Relaxed structures from a DFT study of interstitial O near the interface of SiO2 on GaN(1-100)

They can include metastable forms and reference structures, such as a clean host or a free molecule. Learned potentials proposed many of the starting structures, and made any amorphous part.

A periodic cell (Ga80H4N80O71Si35), relaxed in r2SCAN:
270
Lattice="12.7344 0 0 0 10.3688 0 -0.7418 0.9081 25.2844" pbc="T T T"
N 10.891 4.695 0.348
Ga 10.908 2.723 0.561
N 7.679 4.601 0.641
N 1.443 4.741 0.582
N 4.577 4.84 0.63
Ga 10.929 7.932 0.616
Ga 1.4 8.044 0.59
N 10.853 9.885 0.629
N 1.476 10.029 0.585
Ga 1.415 2.79 0.66
Ga 7.721 8.021 0.662
Ga 4.597 2.882 0.806
Ga 4.546 8.059 0.814
N 4.622 10.013 0.827
Ga 7.732 2.697 0.922
N 7.694 9.987 0.889
Ga 12.521 5.419 1.338
Ga 9.305 5.36 1.445
Ga 12.524 0.229 1.474
N 12.52 2.173 1.533
N 12.553 7.369 1.541
Ga 2.965 5.473 1.593
N 9.325 7.309 1.569
Ga 9.349 0.206 1.708
Ga 2.986 0.283 1.691
N 9.405 2.145 1.69
N 2.982 2.234 1.687
Ga 6.174 5.421 1.653
N 2.912 7.418 1.682
N 6.158 7.367 1.684
Ga 6.151 0.268 1.834
N 6.119 2.208 1.834
N 12.578 4.76 3.174
N 9.288 4.751 3.276
Ga 12.508 2.803 3.379
N 2.965 4.817 3.446
Ga 9.324 7.957 3.416
Ga 12.532 7.992 3.383
N 12.548 9.944 3.35
Ga 9.385 2.805 3.493
Ga 2.966 2.861 3.507
N 6.159 4.81 3.504
Ga 2.933 8.023 3.505
Ga 6.159 7.999 3.522
N 9.336 9.904 3.505
N 2.964 9.983 3.505
Ga 6.159 2.861 3.609
N 6.149 9.951 3.61
Ga 10.956 5.38 4.04
N 10.968 2.069 4.337
Ga 1.312 5.41 4.33
N 10.944 7.32 4.279
Ga 7.775 0.242 4.444
Ga 1.346 0.26 4.362
N 1.351 2.218 4.386
N 7.788 2.202 4.449
Ga 7.804 5.416 4.388
Ga 4.549 5.451 4.402
N 1.332 7.37 4.435
N 4.534 7.399 4.436
N 7.762 7.365 4.428
Ga 10.967 10.497 4.375
Ga 4.542 0.256 4.459
N 4.541 2.211 4.462
N 11.046 4.515 5.661
Ga 10.95 2.735 6.157
Ga 1.331 2.845 6.229
N 1.37 4.824 6.229
N 4.571 4.808 6.247
Ga 10.864 7.706 6.197
Ga 1.458 8.07 6.229
N 10.967 9.811 6.225
N 1.379 9.991 6.217
Ga 7.81 2.84 6.279
Ga 4.56 2.854 6.277
N 7.794 4.804 6.259
Ga 4.553 8.04 6.276
Ga 7.707 8.063 6.255
N 4.547 9.991 6.286
N 7.747 10.001 6.271
N 10.966 5.594 6.65
Ga 2.953 0.274 7.175
Ga 6.156 0.274 7.172
N 2.946 2.225 7.155
N 6.176 2.228 7.173
N 9.383 2.161 7.196
N 12.514 2.156 7.179
Ga 2.982 5.444 7.155
Ga 6.171 5.44 7.16
N 2.966 7.399 7.226
N 6.128 7.392 7.187
Ga 9.39 10.55 7.156
Ga 12.506 10.555 7.158
Ga -0.069 5.465 7.33
Ga 9.229 5.549 7.338
N 9.229 7.498 7.251
O -0.015 7.488 7.35
Ga -0.215 2.823 9
Ga 9.349 2.831 9.029
Ga 2.968 2.856 8.981
Ga 6.173 2.863 9.004
N 2.969 4.817 8.998
N 6.175 4.817 9.014
Ga 6.15 8.034 9.026
N -0.196 9.99 9.028
N 2.961 9.99 9.005
N 6.152 9.985 8.996
N 9.359 10.018 9.032
N -0.164 4.79 9.114
N 9.322 4.781 9.107
Ga 2.973 8.047 9.084
Ga 9.349 8.082 9.053
Ga -0.144 8.084 9.204
N 1.385 2.195 9.889
N 4.571 2.204 9.88
Ga 4.571 5.461 9.905
N 7.754 7.377 9.916
Ga 4.56 10.612 9.925
Ga 10.948 10.643 9.944
Ga 7.735 10.652 9.901
N 7.74 2.231 9.974
N 10.942 2.226 9.973
Ga 7.746 5.421 10.012
Ga 10.934 5.417 9.989
Ga 1.42 5.464 9.996
N 4.558 7.41 10.009
N 10.962 7.381 9.966
Ga 1.398 10.61 9.966
N 1.433 7.414 10.138
Ga 1.386 2.883 11.67
Ga 4.555 2.864 11.68
N 4.566 4.822 11.711
Ga 7.764 8.055 11.691
N 4.535 9.974 11.748
N 7.722 9.999 11.703
Ga 7.715 2.849 11.836
Ga 10.945 2.871 11.809
N 1.383 4.844 11.792
N 10.914 4.817 11.847
Ga 10.957 8.016 11.809
N 1.391 9.949 11.789
N 10.953 9.965 11.755
N 7.774 4.789 11.858
Ga 4.58 8.041 11.876
Ga 1.432 8.032 12.079
N 2.96 2.241 12.549
N -0.157 2.163 12.638
Ga 9.328 10.601 12.622
N 6.087 2.158 12.733
N 9.341 2.164 12.667
Ga 3.002 5.421 12.717
Ga 6.141 5.393 12.707
N 6.245 7.35 12.656
N 9.322 7.435 12.683
Ga -0.199 10.563 12.724
Ga 2.969 10.632 12.746
Ga 6.135 10.565 12.693
Ga -0.208 5.381 12.799
Ga 9.341 5.451 12.844
N -0.238 7.337 12.941
N 3.108 7.382 13.151
H 9.364 2.442 13.651
Si 2.906 2.862 14.199
O 2.913 4.449 14.214
O 5.968 4.417 14.23
O 6.093 9.56 14.222
O 9.17 9.793 14.22
H 2.891 10.288 14.219
Si 0.041 2.768 14.274
Si 5.758 2.839 14.343
O -0.185 4.35 14.3
Si 6.372 7.988 14.299
Si 9.222 8.198 14.291
O -0.218 9.63 14.3
Si 12.154 8.091 14.546
O 9.447 5.015 14.61
O 1.513 2.301 14.808
O 4.284 2.335 14.851
Si 3.635 7.495 14.93
O 7.833 7.62 14.927
O 5.215 7.099 14.999
O 10.609 7.766 14.974
O 11.646 1.922 15.065
O 6.711 2.139 15.406
O 3.675 8.936 15.713
O 0.173 7.389 15.781
O 2.85 6.46 15.885
Si 9.35 4.698 16.182
Si 11.364 2.284 16.611
O 10.377 3.53 16.624
O 7.896 4.119 16.558
Si 7.273 2.67 16.82
O 8.25 1.445 17.132
O 9.615 5.889 17.236
O 0.034 2.712 17.269
Si 3.893 9.185 17.317
O 10.781 1.019 17.425
Si 0.096 7.608 17.401
Si 2.782 6.432 17.519
O 0.396 9.19 17.582
O 2.796 10.32 17.689
O 6.255 2.883 18.036
O 1.239 6.609 17.972
O 3.627 7.73 17.999
O 5.292 9.643 18.017
Si 9.357 1.056 18.199
O 3.415 5.112 18.198
O 11.47 7.315 18.201
Si 1.429 10.009 18.503
Si 10.113 6.542 18.62
Si 0.415 2.519 18.826
O 9.031 10.003 18.808
O 0.808 0.984 19.1
O 1.61 3.501 19.139
O 8.924 7.496 19.148
O 9.382 2.223 19.323
O 4.112 2.774 19.35
Si 3.09 4.014 19.357
Si 5.7 2.538 19.503
Si 5.624 9.838 19.622
O 1.809 9.011 19.688
O 11.913 2.943 19.752
O 6.019 1.012 19.884
O 10.43 5.578 19.905
Si 8.549 8.887 19.853
O 6.936 8.975 20.063
Si 10.565 2.383 20.422
O 4.304 9.517 20.527
O 6.345 3.447 20.684
O 3.154 4.62 20.844
Si 2.897 8.746 20.83
O 10.878 0.898 20.944
O 3.246 7.188 20.869
O 8.142 5.334 21.115
O 5.459 5.858 21.207
O 9.421 9.078 21.221
Si 9.741 5.071 21.291
O 10.049 3.487 21.475
Si 6.663 4.803 21.498
Si 3.86 5.879 21.526
O 12.061 8.977 21.761
Si 10.713 9.897 21.787
O 2.068 9.121 22.154
O 10.334 5.772 22.657
Si 0.582 9.276 22.782
O 6.67 4.667 23.12
O 3.452 5.81 23.104
O 0.324 10.866 23.1
O 10.536 10.416 23.3
O 2.642 0.878 23.83
O 8.213 11.038 23.812
O 8.246 6.594 23.899
O 5.428 11.074 23.876
Si 9.857 6.463 24.051
O 5.609 6.825 24.084
O 0.538 8.415 24.145
Si 1.109 1.281 24.244
Si 6.869 5.845 24.202
Si 9.748 1.03 24.27
O 10.098 2.593 24.332
O 0.81 2.845 24.342
O 10.415 7.925 24.326
Si 4.025 6.63 24.364
H 6.987 8.736 24.438
Si 6.862 1.172 24.53
Si 4.034 1.301 24.498
O 4.072 2.897 24.547
O 3.461 8.108 24.53
O 6.95 2.746 24.639
H 0.796 5.962 24.896

A periodic cell (Ga80H4N80O71Si35, charge +2), relaxed in r2SCAN:
270
Lattice="12.7344 0 0 0 10.3688 0 -0.7418 0.9081 25.2844" pbc="T T T"
N 10.921 4.693 0.364
Ga 10.929 2.722 0.547
Ga 1.445 2.793 0.632
N 1.471 4.746 0.574
N 4.609 4.839 0.628
Ga 10.959 7.939 0.608
Ga 1.432 8.049 0.575
N 10.874 9.886 0.627
N 1.497 10.031 0.579
N 7.723 4.605 0.67
Ga 7.756 8.019 0.673
Ga 4.621 2.883 0.787
Ga 4.578 8.063 0.796
N 4.646 10.014 0.822
Ga 7.748 2.695 0.912
N 7.717 9.983 0.891
Ga 12.552 5.43 1.307
Ga 12.549 0.234 1.438
Ga 9.348 5.36 1.449
N 12.546 2.18 1.521
Ga 6.2 5.425 1.644
Ga 3.003 5.482 1.565
N 9.373 7.302 1.606
N 12.577 7.373 1.555
Ga 9.367 0.206 1.69
Ga 3.01 0.288 1.67
N 9.426 2.15 1.694
N 3.004 2.239 1.674
N 2.942 7.423 1.675
N 6.188 7.37 1.688
Ga 6.171 0.269 1.824
N 6.139 2.208 1.832
N 12.625 4.772 3.185
Ga 12.55 2.805 3.345
N 12.567 9.964 3.343
N 3.006 4.823 3.428
N 9.365 4.77 3.354
Ga 9.353 7.96 3.43
Ga 12.581 8.02 3.372
Ga 9.388 2.807 3.479
Ga 2.995 2.866 3.484
N 6.196 4.81 3.508
Ga 2.977 8.041 3.482
Ga 6.182 8.005 3.515
N 9.357 9.906 3.506
N 2.984 9.996 3.497
Ga 6.173 2.858 3.599
N 6.168 9.955 3.611
Ga 11.052 5.447 3.986
Ga 10.987 0.156 4.318
Ga 1.372 0.28 4.344
N 10.991 2.096 4.318
Ga 1.385 5.444 4.291
Ga 7.787 0.233 4.446
N 1.37 2.236 4.373
Ga 7.814 5.424 4.402
Ga 4.58 5.457 4.391
N 11.004 7.344 4.371
N 1.371 7.394 4.418
N 4.561 7.403 4.435
N 7.792 7.365 4.434
Ga 4.559 0.262 4.452
N 4.556 2.216 4.46
N 7.806 2.199 4.457
N 10.851 4.479 5.672
Ga 10.847 2.551 6.156
Ga 1.333 2.863 6.206
N 4.556 4.811 6.239
N 1.342 4.852 6.187
Ga 10.89 7.992 6.192
Ga 1.48 8.107 6.194
N 10.948 9.94 6.22
N 1.368 10.018 6.209
Ga 7.754 2.837 6.281
Ga 4.545 2.855 6.272
N 7.768 4.8 6.275
Ga 4.563 8.044 6.27
Ga 7.732 8.027 6.256
N 4.539 9.992 6.281
N 7.748 9.968 6.28
N 10.91 5.205 6.699
N 2.922 2.241 7.147
N 12.471 2.219 7.137
Ga 2.978 5.455 7.147
Ga 2.954 0.288 7.176
Ga 6.141 0.26 7.18
N 6.15 2.217 7.18
N 9.319 2.17 7.226
Ga 6.135 5.439 7.179
N 2.947 7.411 7.215
N 6.146 7.391 7.19
N 9.352 7.407 7.212
Ga -0.209 10.605 7.166
Ga 9.332 10.571 7.193
Ga -0.016 5.586 7.291
O -0.124 7.52 7.256
Ga 9.127 5.489 7.434
Ga -0.254 2.863 8.982
Ga 2.945 2.867 8.983
Ga 6.146 2.858 9.02
N 2.936 4.828 8.98
N 6.149 4.815 9.023
N -0.226 4.85 9.029
Ga 6.132 8.038 9.038
N -0.217 10.012 9.008
N 2.94 10.006 8.999
N 6.132 9.986 8.999
N 9.34 9.997 9.029
Ga 9.311 2.835 9.08
Ga 2.959 8.065 9.083
Ga 9.354 8.061 9.064
N 9.281 4.786 9.173
Ga -0.17 8.115 9.225
N 1.341 2.221 9.863
N 4.54 2.21 9.881
Ga 4.539 5.464 9.915
N 7.748 7.376 9.9
Ga 4.539 10.619 9.937
Ga 7.707 10.645 9.919
N 7.711 2.226 9.991
N 10.923 2.239 9.963
Ga 10.906 5.438 10.024
Ga 1.391 5.485 9.977
N 4.536 7.414 10.001
N 10.953 7.394 9.975
Ga 1.381 10.631 9.969
Ga 10.928 10.652 9.953
Ga 7.692 5.424 10.067
N 1.404 7.43 10.105
Ga 1.353 2.889 11.666
Ga 4.529 2.865 11.694
N 4.537 4.824 11.711
Ga 7.75 8.057 11.697
N 4.513 9.976 11.747
N 7.703 9.998 11.708
Ga 10.924 2.875 11.824
N 10.896 4.821 11.849
N 1.342 4.852 11.757
Ga 10.942 8.027 11.836
N 1.364 9.957 11.776
N 10.933 9.975 11.751
Ga 7.682 2.848 11.871
N 7.742 4.788 11.889
Ga 4.558 8.044 11.884
Ga 1.413 8.045 12.097
N 2.925 2.239 12.535
N -0.183 2.168 12.632
N 6.227 7.35 12.644
Ga 9.306 10.604 12.636
N 6.057 2.155 12.747
N 9.32 2.167 12.673
Ga 2.968 5.427 12.707
Ga 6.103 5.395 12.738
N 9.305 7.436 12.683
Ga -0.219 10.573 12.732
Ga 2.946 10.634 12.75
Ga 6.111 10.565 12.707
Ga -0.229 5.39 12.811
Ga 9.32 5.454 12.868
N -0.254 7.343 12.94
N 3.08 7.384 13.137
H 9.355 2.442 13.659
Si 2.865 2.86 14.195
O 2.853 4.447 14.191
O 5.922 4.41 14.244
O 6.073 9.554 14.222
O 9.147 9.791 14.224
H 2.86 10.269 14.216
Si 0.011 2.768 14.28
O -0.196 4.351 14.294
Si 6.352 7.983 14.299
Si 9.202 8.196 14.302
O -0.233 9.632 14.295
Si 5.72 2.832 14.371
O 9.48 5.01 14.614
Si 12.141 8.095 14.562
O 1.48 2.282 14.795
O 4.238 2.331 14.844
Si 3.614 7.492 14.941
O 7.812 7.607 14.918
O 5.191 7.081 14.97
O 10.594 7.767 14.971
O 11.609 1.928 15.057
O 6.657 2.125 15.436
O 3.674 8.934 15.71
O 0.165 7.388 15.783
O 2.834 6.448 15.881
Si 9.36 4.69 16.192
O 7.9 4.099 16.509
Si 11.361 2.273 16.622
O 10.394 3.536 16.649
Si 7.274 2.663 16.83
O 8.258 1.438 17.116
O 9.596 5.886 17.242
O 0.051 2.677 17.253
Si 3.89 9.18 17.323
O 10.778 1.005 17.426
Si 0.091 7.6 17.41
Si 2.775 6.419 17.521
O 0.395 9.18 17.585
O 2.792 10.311 17.69
O 1.232 6.595 17.971
O 3.623 7.719 17.99
O 5.292 9.633 18.017
O 6.302 2.908 18.074
Si 9.351 1.039 18.197
O 3.415 5.101 18.192
O 11.461 7.307 18.198
Si 1.428 9.999 18.509
Si 10.108 6.533 18.626
Si 0.424 2.503 18.818
O 9.022 9.984 18.799
O 0.807 0.971 19.111
O 1.62 3.483 19.135
O 8.921 7.479 19.167
O 9.376 2.199 19.329
O 4.131 2.769 19.347
Si 3.099 4 19.352
Si 5.717 2.533 19.522
Si 5.628 9.831 19.622
O 11.909 2.937 19.723
O 1.81 8.996 19.692
O 6.031 1.002 19.883
O 10.437 5.564 19.906
Si 8.545 8.876 19.855
O 6.934 8.963 20.072
Si 10.575 2.37 20.41
O 4.307 9.515 20.529
O 6.349 3.424 20.728
O 3.169 4.609 20.84
Si 2.907 8.735 20.826
O 10.902 0.892 20.947
O 3.263 7.179 20.87
O 8.159 5.317 21.141
O 5.482 5.85 21.221
O 9.424 9.078 21.222
Si 9.758 5.051 21.29
O 10.069 3.469 21.477
Si 6.678 4.79 21.515
Si 3.879 5.867 21.514
O 12.068 8.957 21.763
Si 10.725 9.887 21.774
O 2.081 9.1 22.16
O 10.355 5.752 22.666
Si 0.593 9.256 22.772
O 6.69 4.677 23.148
O 3.491 5.799 23.105
O 0.338 10.848 23.099
O 10.557 10.397 23.301
O 2.664 0.873 23.826
O 8.234 11.03 23.81
O 8.281 6.608 23.934
O 5.451 11.059 23.878
Si 9.889 6.459 24.044
O 5.646 6.844 24.126
O 0.549 8.402 24.148
Si 1.129 1.275 24.221
Si 6.902 5.857 24.214
Si 9.77 1.024 24.251
O 10.12 2.587 24.333
O 0.827 2.84 24.328
O 10.465 7.91 24.346
Si 4.056 6.631 24.351
Si 6.884 1.165 24.52
Si 4.057 1.297 24.482
O 4.103 2.892 24.539
O 3.477 8.103 24.53
H 7.08 8.722 24.455
O 6.977 2.738 24.64
H 0.818 5.972 24.888

A periodic cell (Ga80H4N80O71Si35), relaxed in r2SCAN:
270
Lattice="12.7344 0 0 0 10.3688 0 -0.7418 0.9081 25.2844" pbc="T T T"
N 10.901 4.708 0.411
Ga 10.912 2.735 0.586
N 4.585 4.848 0.616
Ga 10.942 7.94 0.646
Ga 1.399 8.046 0.603
N 10.857 9.894 0.638
N 1.472 10.037 0.59
Ga 1.411 2.798 0.674
N 7.721 4.617 0.691
N 1.401 4.751 0.662
Ga 7.751 8.021 0.685
Ga 4.605 2.89 0.786
Ga 4.565 8.067 0.784
N 4.635 10.021 0.81
Ga 7.739 2.705 0.936
N 7.705 9.99 0.89
Ga 12.527 0.24 1.486
Ga 9.346 5.367 1.541
Ga 12.489 5.428 1.47
N 12.518 2.192 1.563
Ga 6.178 5.431 1.646
Ga 2.978 5.483 1.582
N 9.353 7.315 1.624
N 2.937 7.423 1.648
N 12.554 7.378 1.587
Ga 9.351 0.215 1.714
Ga 3 0.288 1.675
N 2.994 2.238 1.664
N 9.41 2.161 1.718
N 6.171 7.375 1.673
Ga 6.157 0.272 1.827
N 6.119 2.211 1.825
Ga 12.519 2.83 3.403
N 2.984 4.815 3.418
N 9.355 4.784 3.416
N 12.511 4.794 3.353
Ga 12.541 8.001 3.427
N 12.528 9.963 3.364
Ga 9.373 2.833 3.51
Ga 2.978 2.861 3.484
N 6.162 4.804 3.487
Ga 2.968 8.023 3.47
Ga 6.17 8.005 3.511
Ga 9.357 7.97 3.46
N 9.352 9.928 3.515
N 2.988 9.978 3.476
Ga 6.155 2.856 3.601
N 6.158 9.954 3.601
Ga 1.367 0.243 4.328
N 1.367 2.178 4.328
Ga 10.963 0.235 4.357
N 7.782 2.192 4.447
N 10.965 2.181 4.384
Ga 1.366 5.419 4.351
Ga 4.555 5.444 4.396
Ga 7.772 5.427 4.389
Ga 10.954 5.419 4.358
N 1.388 7.387 4.383
N 4.557 7.39 4.414
N 7.769 7.371 4.419
N 10.963 7.373 4.41
Ga 7.775 0.231 4.452
Ga 4.548 0.252 4.451
N 4.541 2.207 4.454
N 1.445 4.623 6.135
Ga 1.414 2.711 6.183
Ga 10.906 2.753 6.222
N 10.895 4.717 6.187
N 4.562 4.803 6.237
N 7.758 4.792 6.232
Ga 1.479 8.089 6.188
Ga 10.861 8.098 6.215
N 1.404 10.037 6.186
N 10.907 10.042 6.211
Ga 7.758 2.842 6.271
Ga 4.558 2.852 6.271
Ga 4.576 8.02 6.259
Ga 7.743 8.011 6.26
N 4.561 9.967 6.266
N 7.75 9.962 6.276
O 0.365 6.68 6.918
Ga -0.196 4.971 7.125
Ga 2.929 5.433 7.12
N 2.985 2.172 7.166
N 6.162 2.202 7.169
N 9.33 2.197 7.204
N 12.52 2.186 7.159
Ga 6.16 5.43 7.154
Ga 9.353 5.419 7.158
N 2.995 7.4 7.193
N 6.153 7.378 7.179
N 9.338 7.372 7.166
Ga -0.205 10.562 7.166
Ga 2.979 10.606 7.174
Ga 6.15 10.615 7.166
Ga 9.332 10.623 7.177
N 12.415 7.907 7.308
Ga -0.24 2.763 9.027
Ga 6.154 2.845 8.999
Ga 9.322 2.849 9.037
Ga 2.955 2.85 8.97
N -0.247 4.725 9.028
N 2.934 4.809 8.964
N 6.157 4.798 8.997
N 9.338 4.797 9.005
Ga 6.13 8.021 9.015
Ga 9.359 8.015 9.001
N 2.944 9.967 9.002
N 6.133 9.972 8.991
N 9.337 9.971 9.004
Ga 2.942 8.023 9.054
N -0.229 10.062 9.058
Ga -0.217 8.125 9.195
N 1.381 2.186 9.883
N 4.554 2.191 9.873
Ga 4.54 5.447 9.875
Ga 7.751 5.415 9.945
Ga 1.341 5.46 9.897
N 7.749 7.366 9.877
Ga 4.539 10.598 9.918
Ga 7.721 10.627 9.891
N 7.725 2.216 9.966
N 10.894 2.209 9.976
Ga 10.916 5.412 9.963
N 4.534 7.395 9.99
N 10.924 7.369 10.002
Ga 1.388 10.603 9.968
Ga 10.903 10.633 9.953
N 1.379 7.409 10.09
Ga 1.367 2.887 11.654
Ga 4.537 2.851 11.671
N 1.342 4.848 11.719
N 4.544 4.809 11.681
Ga 7.756 8.041 11.663
N 4.516 9.965 11.739
N 7.706 9.986 11.692
Ga 7.696 2.84 11.827
Ga 10.919 2.861 11.809
N 7.77 4.782 11.806
N 10.888 4.805 11.821
Ga 10.924 8.007 11.819
N 1.374 9.935 11.786
N 10.923 9.957 11.762
Ga 4.558 8.03 11.855
Ga 1.4 8.016 12.042
N 2.938 2.234 12.534
N -0.175 2.154 12.623
N 6.232 7.34 12.626
Ga 9.302 10.592 12.629
N 6.072 2.146 12.731
N 9.316 2.157 12.671
Ga 2.967 5.42 12.656
Ga 6.129 5.385 12.659
N 9.291 7.426 12.685
Ga -0.218 10.551 12.715
Ga 2.95 10.622 12.741
Ga 6.116 10.551 12.682
Ga -0.23 5.377 12.765
Ga 9.322 5.445 12.826
N -0.26 7.329 12.932
N 3.083 7.373 13.122
H 9.335 2.437 13.654
Si 2.883 2.873 14.176
O 5.979 4.418 14.192
O 2.869 4.46 14.161
O 6.073 9.541 14.206
O 9.132 9.781 14.225
H 2.888 10.295 14.218
Si 0.025 2.766 14.256
Si 5.745 2.846 14.336
O -0.202 4.347 14.268
Si 6.352 7.968 14.275
Si 9.193 8.185 14.29
O -0.237 9.62 14.294
Si 12.135 8.081 14.539
O 9.454 5.029 14.6
O 1.496 2.307 14.796
O 4.261 2.368 14.839
Si 3.613 7.479 14.904
O 7.804 7.602 14.923
O 5.191 7.076 14.963
O 10.587 7.763 14.967
O 11.635 1.925 15.059
O 6.671 2.153 15.428
O 3.666 8.917 15.697
O 0.152 7.378 15.775
O 2.832 6.447 15.866
Si 9.354 4.711 16.173
O 7.894 4.135 16.528
Si 11.36 2.292 16.607
O 10.377 3.541 16.617
Si 7.265 2.696 16.824
O 8.244 1.472 17.137
O 0.034 2.715 17.263
O 9.612 5.885 17.251
Si 3.89 9.17 17.301
O 10.773 1.032 17.426
Si 0.09 7.596 17.394
Si 2.775 6.419 17.499
O 0.399 9.176 17.575
O 2.795 10.307 17.675
O 1.235 6.595 17.96
O 3.623 7.715 17.983
O 5.287 9.632 18.006
O 6.284 2.939 18.066
Si 9.351 1.074 18.202
O 3.413 5.099 18.174
O 11.471 7.311 18.207
Si 1.431 9.998 18.493
Si 10.114 6.544 18.633
Si 0.421 2.51 18.817
O 9.02 10.02 18.81
O 0.803 0.972 19.085
O 1.629 3.476 19.135
O 8.928 7.507 19.153
O 9.388 2.236 19.333
O 4.137 2.79 19.374
Si 3.099 4.017 19.35
Si 5.725 2.554 19.521
Si 5.625 9.846 19.607
O 11.925 2.945 19.748
O 1.815 9.005 19.684
O 6.04 1.017 19.856
O 10.437 5.597 19.933
Si 8.546 8.898 19.853
O 6.931 8.978 20.059
Si 10.579 2.391 20.424
O 4.302 9.553 20.519
O 6.37 3.431 20.73
O 3.149 4.653 20.825
Si 2.906 8.764 20.83
O 10.889 0.905 20.947
O 3.291 7.215 20.882
O 8.165 5.331 21.154
O 5.483 5.845 21.214
O 9.418 9.094 21.223
Si 9.765 5.077 21.324
O 10.08 3.493 21.489
Si 6.685 4.797 21.533
Si 3.883 5.888 21.519
O 12.059 8.981 21.772
Si 10.714 9.906 21.791
O 2.066 9.132 22.151
O 10.358 5.764 22.703
Si 0.583 9.283 22.788
O 3.488 5.807 23.099
O 0.325 10.874 23.104
O 6.689 4.681 23.157
O 10.541 10.427 23.306
O 2.64 0.901 23.832
O 8.222 11.052 23.811
O 8.278 6.6 23.931
O 5.441 11.084 23.871
Si 9.884 6.468 24.096
O 5.642 6.831 24.12
Si 1.104 1.292 24.249
Si 6.904 5.855 24.242
O 0.544 8.426 24.154
Si 9.755 1.041 24.278
O 10.101 2.606 24.356
O 0.791 2.856 24.353
Si 4.05 6.636 24.355
O 10.441 7.932 24.362
Si 6.872 1.179 24.532
Si 4.043 1.313 24.485
O 4.091 2.909 24.528
O 3.491 8.119 24.497
H 7.072 8.729 24.462
O 6.968 2.752 24.655
H 0.685 6.002 24.981
